formula; space group; system; theory; remark; result
Ni3Sn-type Ni3In; -; Au replacing Ni, 1 of 18 replaced; r2SCAN; -; "density of states within about 0.4 eV of the Fermi energy 0.832 states/eV per atom; largest on-site spin moment 0.382 Bohr magnetons"
ScPdGe; P31m; Si replacing Ge (next to 6 Pd and 3 Sc), 1 of 9 replaced; PBEsol; -; substitution energy E_sub -0.33 eV
KBH4; P42/nmc; (100) surface, 7.0 Å film; HSE06; -; surface energy σ 0.22 J/m2
TaCrP; P-62m; -; rSCAN; -; magnetization M 0.00 Bohr magnetons per atom
Pd5SnTe2; Fmmm; -; rev-vdW-DF2; -; V/N 19.9 Å3/atom
La3IrPt; C2/m; Cu replacing Pt, 1 of 6 replaced; HSE06; -; density of states within about 0.4 eV of the Fermi energy 0.612 states/eV per atom
V5S4; I4/m; -; r2SCAN-L; -; density of states within about 0.4 eV of the Fermi energy 0.642 states/eV per atom
D03 triiron silicide; -; Li replacing Si, 1 of 8 replaced; PBEsol; -; "density of states within about 0.4 eV of the Fermi energy 1.001 states/eV per atom; near-E_F spin polarization 14.12 %; largest on-site spin moment 2.411 Bohr magnetons"
La2GeMoO8; I-4; neutral Mo-site vacancy, 48-atom simulation cell; AM05; -; "total magnetic moment per cell 5.998 Bohr magnetons; largest on-site spin moment 0.827 Bohr magnetons"
AgSn2As3; Cc; Al substituting for Sn (site 2 of 2), 1 in 12; r2SCAN+rVV10; doubtful: it includes the strain energy of another functional's geometry; substitution energy E_sub -0.66 eV
Mg5Zn3; P63/mcm; Sn substituting for Zn, 1 in 12; TM; -; density of states within about 0.4 eV of the Fermi energy 0.376 states/eV per atom
ZrIrSi; Pnma; -; SevenNet-0 (machine-learned potential); -; bulk elastic modulus 183 GPa
Nb3Cr5N4; P4mm; V substituting for Cr (site 2 of 5), 1 in 20; SevenNet-0 (machine-learned potential); -; substitution energy E_sub -0.23 eV
Hf5S8; R-3m; Cl replacing S (3-fold site), 1 of 16 replaced; r2SCAN; -; substitution energy E_sub 0.26 eV
Co2Ti3Ge4; C2/m; -; mBEEF; doubtful: it includes the strain energy of another functional's geometry; ΔE_f -0.49 eV atom⁻¹
Na2H2Cl3F; Pm; -; PBEsol; -; conduction-band effective mass 0.46 m_0
InGa2Sn; P4/nmm; neutral Ga-site vacancy (8-fold site), 32-atom simulation cell; PBEsol; -; "mean radial shift ⟨Δr⟩ of the defect's first neighbours (negative if inward) -0.062 Å; largest host-atom relaxation distance 0.100 Å"
NbRuCoAg; Pmmm; Au replacing Co, 1 of 8 replaced; TM; -; "density of states within about 0.4 eV of the Fermi energy 0.597 states/eV per atom; near-E_F spin polarization -33.44 %; total magnetic moment per cell 5.496 Bohr magnetons; largest on-site spin moment 1.329 Bohr magnetons"
Co2Pt3Ni4; C2/m; (100) surface, 10.4 Å film; HISS; doubtful: the run may have ended in a false, metastable or unconverged electronic or spin state; largest on-site spin moment 2.587 Bohr magnetons
Sc2N; P63mc; (11-20) surface, 4.8 Å film; PBEsol; doubtful: the cells may differ in a second way, such as a distortion that only some of them made, so their differences needn't come from the stated change; surface energy σ 1.82 J/m2
FeSi2; -; (110) film, about 8 Å thick, with Mn for the outermost Fe; PBEsol; doubtful; "density of states within about 0.2 eV of the Fermi energy 0.732 states/eV per atom; near-E_F spin polarization 3.26 %; largest on-site spin moment 2.395 Bohr magnetons"
Co3PdPtNi3; Fmmm; -; PBEsol; -; ΔE_f 0.00 eV atom⁻¹
YRh4CuGa2; P4/mmm; neutral Y-site vacancy, 32-atom cell, chemical potentials of the pure elements; r2SCAN; -; E_f 3.84 eV
MgCu2SiSe3Te; Cm; -; PBEsol; -; V/N 22.9 Å3/atom